First-principles data

When Ge-substituted Pca2₁ Hf₀.₇₅Zr₀.₂₅O₂, 3.12% of cation sites (stress-free, one quasi-random Hf23Zr8GeO64 cell, uniform polarization reversal through the tetragonal structure) is calculated with r²SCAN+rVV10, the mean travel of the anions relative to the cations is 0.531 Å and the effective charge of an anion over its travel is -1.94 e.

When the band of the symmetric C-H stretch of CH3 bonded to Si (3 modes per cell) at the reacting site before the step O-SiMe3* + SiH2Cl2 → O-SiH2Cl* + SiMe3Cl (earlier: SiMe3(NMe2) binds at O-H and loses NMe2 as HNMe2) on α-cristobalite SiO2(101) with 4.9 single silanols per nm² (1.6 nm² cell) is calculated with DFT (PBEsol) (remark: not checked against measurements), the infrared intensity (per cell, field normal to the surface) is 1.6 km/mol.

We ran HSE06 ΔSCF on r²SCAN geometries on the O atom (of those within 4 Å) whose 1s level changes most at an O vacancy (charge +2) in low-density amorphous InGaZnO₄ (4.75 g/cm³) (remark: not checked against measurements; a learned potential made the glass; without the cell's charged background, about 0.2 eV higher per unit of positive charge; some sites aren't minima in HSE06; some sites include a lasting rearrangement of the glass) and found that its core-level O 1s binding-energy shift (relative to its element's mean in the defect-free film, mean over 36 sites) is 0.55 eV, its core-level O 1s binding-energy shift (relative to its element's mean in the defect-free film, lowest of 36 sites) is -0.28 eV, its core-level O 1s binding-energy shift (relative to its element's mean in the defect-free film, highest of 36 sites) is 1.23 eV and its core-level O 1s binding-energy shift (relative to its element's mean in the defect-free film, mean over the 5 sites where it's bonded to 2 In and 1 Ga) is 0.30 eV.

We ran ωB97M-V/SMD//B3LYP-D4 on the second transition state in the aqueous cleavage of the Si-N bond of Si(NHSiH3)2(NH2)-NH2 (a cluster model of silicon nitride) by two HF (3 further explicit waters, etchant at 1 mol/L, its parts already together, associative path; at this point: 2 H transfers) and found that its Si-N Wiberg bond order (bond to the leaving group) is 0.45, its intrinsic atomic orbital charge on the central Si is 1.76 e and its intrinsic atomic orbital charge on the leaving N is -0.78 e.

We ran r²SCAN+rVV10 on a regular Si-N bond near the interface of nitrided SiO₂ on Si(001) (0.0 Å into the amorphous SiO2 from interface 2, total charge 0, reaction: Si-N + H2 → Si-H + H-N) (remark: one path at one site in one model; not checked against measurements) and found that its forward barrier is 1.70 eV, its reverse barrier is 1.09 eV and its reaction energy (final less initial state) is 0.61 eV.

When a complex of a substitutional In impurity at the Hf site and an interstitial H atom (In_Hf–Hᵢ) in baddeleyite-type hafnium(IV) oxide (net spin 1 μB at charge -1 and 0 μB at charge -2, in a metastable form at charge -2) is calculated with DFT (r2SCAN) (remark: one charge is never the lowest (negative U); the pair isn't bound at some charges; one charge would lose its carrier to a band; this method missed its lab check), the transition level above valence band (-1/-2) is 4.89 eV and the transition level below conduction band (-1/-2) is -0.31 eV.

When a supported Fe_2 cluster on a single layer of WS₂ (lowest form found, unreacted with the surface) is calculated with r²SCAN+rVV10 (remark: this method missed its lab check; rests on an intact structure that is metastable against reacting with the surface), the binding energy per atom against isolated adatoms (positive if bound) is 0.23 eV, the energy to detach one atom as an isolated adatom is 0.46 eV, the energy per atom relative to the bulk metal is 3.01 eV and the binding energy per atom against free atoms (positive if bound) is 1.88 eV.

When a complex of a substitutional Cl impurity at the C site and a substitutional P impurity at the Si site (Cl_C–P_Si) in 4H-carborundum (4H polytype, charge +1, spin 1/2, on the hexagonal site of C and the hexagonal site of Si, about Cs symmetry, nucleus: Si with 4 C at 1.88 to 1.90 Å, 2.65 Å from the atom with the most spin, mean of 2 alike) is calculated with hybrid DFT (HSE06) (remark: the isotropic part lacks core polarization), the isotropic ²⁹Si hyperfine coupling a is -25.4 MHz and the axial ²⁹Si hyperfine coupling b (A∥ = a + 2b) is -1.19 MHz.

When the reaction iPr-dad* → CH3CH(CH2)NCHCHNCH(CH3)CH3* + H* on Al-terminated NiAl(100) (iPr-dad: 1,4-diisopropyl-1,4-diazabutadiene) is calculated with harmonic transition-state theory on r²SCAN+rVV10//rev-vdW-DF2 (remark: the same calculation in rev-vdW-DF2 missed its lab check on barriers), the log10 of the forward rate constant in s⁻¹ (200 °C) is -0.1, the log10 of the forward rate constant in s⁻¹ (300 °C) is 2.1, the log10 of the forward rate constant in s⁻¹ (400 °C) is 3.7, the log10 of the backward rate constant in s⁻¹ (300 °C, per site at unit coverages) is -4.2 and the log10 of the reaction probability per collision from the gas (300 °C) is 0.0.

When substitutional Al on the C site at the 90° Shockley partial dislocation in C (carbon) [Fd3̄m] (Burgers vector 1/6⟨112⟩, line along ⟨110⟩, glide plane (111), core structure: glide set, with the double-period reconstruction, one defect per 10.1 Å of line) is calculated with DFT (r2SCAN) (remark: not checked against measurements), the transition level above the bulk valence band (0/-1, at the core) is 0.71 eV and the transition level above the bulk valence band (0/-1, in the bulk) is 0.64 eV.

When a Zn atom (bonded to 4 O; 2.59 Å from the defect) at interstitial H (charge +1; as a hydroxyl; nearest metals Ga at 2.5 Å, Zn at 2.6 Å, Zn at 2.7 Å, Ga at 2.8 Å and Zn at 3.0 Å) in amorphous Ga-Zn oxide (Ga:Zn = 1:2) is calculated with LAK on r²SCAN geometries (remark: such values missed their lab check; a learned potential made the glass; includes a lasting rearrangement of the glass), the quadrupole coupling C_Q of ⁶⁷Zn is 33.2 MHz.

We ran hybrid DFT (HSE06) on a complex of a substitutional Si impurity at the Al site and an interstitial H atom (Si_Al–Hᵢ) in α-aluminum(III) oxide (net spin 0 μB at charge 0 and 1 μB at charge -1) (remark: such values missed their lab check) and found that its emission width at 0 K (hole capture at charge -1) is 0.83 eV.

When an In atom (bonded to 6 O; 2.88 Å from the defect) at interstitial H (charge +1; as a hydroxyl; nearest metals Zn at 2.4 Å, In at 2.6 Å, Zn at 2.8 Å, In at 2.9 Å and In at 2.9 Å) in a-In-Zn-O (cation ratio In:Zn = 2:1) is calculated with DFT (r2SCAN) (remark: not checked against measurements; a learned potential made the glass; without the cell's charged background, about 0.2 eV higher per unit of positive charge; with the core hole its sign may differ), the initial-state In 1s binding-energy shift (relative to its element's mean in the defect-free film) is -0.12 eV and the initial-state In 1s binding-energy shift (relative to the same atom without the defect) is 0.15 eV.

We ran DFT (r2SCAN) on the 13 O atoms (those within 4 Å of the defect) at interstitial H (charge -1; as H on metal; nearest metals In at 1.8 Å, Ga at 2.2 Å, Ga at 2.5 Å, Ga at 2.7 Å and In at 2.8 Å) in amorphous phase of In-Ga-Zn-O with 1:4:1 cation stoichiometry (remark: not checked against measurements; a learned potential made the glass; usually not the lowest form at this charge; includes a lasting rearrangement of the glass; without the cell's charged background, about 0.2 eV higher per unit of positive charge) and found that its mean initial-state O 1s binding-energy shift (relative to the same atoms without the defect) is -0.05 eV.

We ran ωB97M-V//ωB97X-D3(BJ) on an intermediate structure in the gas-phase conversion of RhCl₃ and GeH₄ into RhH(GeH₃)Cl₃ by oxidative addition (singlet, with both the old and the new bonds) (remark: not checked against measurements; a ground state's spin is unsure) and found that its enthalpy at 298 K relative to the separated reactants is -53.4 kJ/mol.

We ran ωB97M-V//ωB97X-D3(BJ) on the gas-phase dissociative electron attachment e⁻ + GeMe3(dmp) → GeMe2(dmp)⁻ + CH3 (dmp: 3-dimethylaminopropyl) (remark: not checked against measurements) and found that its thermochemical threshold energy at 0 K is 2.13 eV.

When the reaction N2H4* → 2 NH2* on Ru(0001) precovered with 2.0 tmm per nm² (1.02 nm² cell, tmm: trimethylenemethane) is calculated with r²SCAN+rVV10//rev-vdW-DF2 (remark: the same calculation in rev-vdW-DF2 missed its lab check on clean surfaces' barriers; any barrier to entering the layer is left out), the energy of the transition state relative to the gas-phase reactant is -1.11 eV.

We ran DFT (r2SCAN) on a single interstitial Rh atom in a-LaAlO₃ (charge 0, mean over cells) (remark: a learned potential made the glass) and found that its Bader charge of Rh (at the start of migration) is -0.03 e, its net spin moment (at the start of migration) is 1 μB, its distance from Rh to its nearest atom (at the start of migration) is 2.10 Å and its strain energy of the glass (at the start of migration) is 0.59 eV.

When the Si-for-C substitution in the near-interface region of the SiO₂/4H-SiC(112̄0) stack (2.0 Å into the 4H-SiC from interface 1, at a site bonded to 4 Si) is calculated with DFT (r2SCAN) (remark: one site in one model; shallow levels aren't counted; includes a wider rearrangement of the stack), the stable charge with the Fermi level at the VBM of 4H-SiC is 2 e and the stable charge with the Fermi level at the CBM of 4H-SiC is 0.00 e.

We ran r²SCAN with semicore states on a Ga atom (bonded to 5 O at 1.90 to 2.00 Å) in glassy Ga₂O₃ (defect-free, quenched sample 6) (remark: such values missed their lab check; a learned potential made the glass) and found that its quadrupole coupling C_Q of ⁷¹Ga is 23.6 MHz.

When Ti(CH3CH(CH3)O)4 adsorbed on Si-terminated C54-TiSi2(111) precovered with 7.7 CH3 per nm² (1.82 nm² cell) is calculated with optB88-vdW//rev-vdW-DF2 (remark: the same calculation in rev-vdW-DF2 missed its lab check on clean surfaces; the surface itself rearranges; an adsorbed state may be short-lived; the clean surface was searched harder than the layer; it binds differently on the clean surface), the change in adsorption energy from the clean surface (positive if weaker) is 1.01 eV.

We ran PBEsol ΔSCF on r²SCAN+rVV10 geometries on a Mo atom (in ClMoO2; bonded to 2 O and Cl, and to O of the surface) of reacted MoO2Cl2 (split into ClHMoO3 (with OH from the slab, with no bond to the surface) and Cl (on Zn)) on hydroxylated w-ZnO(101̄0), 3.0 OH_t + 3.0 OH_b + 3.0 H₂O per nm² (coverage 0.75 per nm²) (remark: its lab check passed, but had no case like this; its calibration, in a metal, may not carry over; other products may be lower; less sure, as electrons probably drifted into a level that the hole pulls down; functionals disagree widely; less sure for a transition metal in a compound) and found that its core-level Mo 3d5/2 binding energy (from the vacuum level of the adsorbate-free surface, calibrated to one measured line) is 236.73 eV.

When the reaction Ru(EtCp)* → Ru* + (EtCp)* on Al/Ru-terminated RuAl(110) is calculated with optB88-vdW//rev-vdW-DF2 (remark: the same calculation in rev-vdW-DF2 missed its lab check; DFT didn't follow the whole path), the activation barrier from the adsorbed reactant is 1.94 eV.

We ran r²SCAN with semicore states on an O atom (bonded to 2 Ga and 2 Zn at 1.84 to 2.10 Å) in a-Ga-Zn-O (cation ratio Ga:Zn = 5:1) (defect-free, quenched sample 3) (remark: such values missed their lab check; a learned potential made the glass; the sign means little, as η is near 1) and found that its quadrupole coupling C_Q of ¹⁷O is -3.45 MHz.